Calculated properties

Calculations on layered hexagonal (held flat) Al0.75Sc0.25N with Zr on 6.25% of the cation sites and compensating vacancies on 2.08% of the cation sites (clamped to the wurtzite phase's (0001) plane at 0% biaxial strain, one quasi-random Al32Sc12Zr3N48 cell) with HSE06 on r²SCAN+rVV10 geometries (remark: not checked against measurements) yield a relative energy with respect to the wurtzite film of 196.9 meV per formula unit.